Simulation summary

Rb2Te (P63/mmc, #194) | vdW-DF-cx | electron effective mass 0.23 m_e
anduoite (RuAs2) | r²SCAN | electron effective mass 0.76 m_e
RbKCa2F6 (Fm-3m, #225) | PBEsol | electron effective mass 0.53 m_e
ordered Ga0.5Al0.5N (P3m1, #156), at the lattice parameters of InAlN2 | r²SCAN | electron effective mass 0.19 m_e
ordered Hg0.5Zn0.5S (P63mc, #186), applied [1-100]–[0001] shear of +6.75% | PBEsol | electron effective mass 0.06 m_e
ordered Cd0.5Zn0.5Te (P-4m2, #115), under biaxial strain of +2.4% in the (110) plane, other dimensions fixed | r²SCAN | electron effective mass 0.09 m_e
4H-SiC, +1.6% strain applied along the [1-100] axis | LDA (remark: doubtful: the result may have an error that comes from the set-up or the analysis) | electron effective mass 0.34 m_e [experiment: unstrained SiC (4H, P63mc): electron mass 0.4 m_e (per valley with 3 valleys, used for Richardson constant on (0001))]
InGa2N3 (P63mc, #186), -1.5% isotropic strain within the (0001) plane | PBE+D3 | electron effective mass 0.08 m_e
In5AlP6 (P-4m2, #115), under 6 GPa | SCAN | electron effective mass 0.32 m_e
Ti3N2O3 (Cmc21, #36) | PBEsol | electron effective mass 1.26 m_e
ordered MoSe1.5Te0.5 (P-3m1, #164) | LDA | electron effective mass 0.66 m_e
NaCl-type SrS, under 1.5 GPa | TASK | electron effective mass 0.42 m_e
Sn3CO8 (C2, #5) | PBE | electron effective mass 0.33 m_e
CuGaW2O8 (P2, #3) | RPBE (remark: doubtful) | electron effective mass 1.73 m_e
KHgAs3O6 (R3) | LDA (remark: doubtful) | electron effective mass 0.73 m_e
cubic BSb | PBE | electron effective mass 0.33 m_e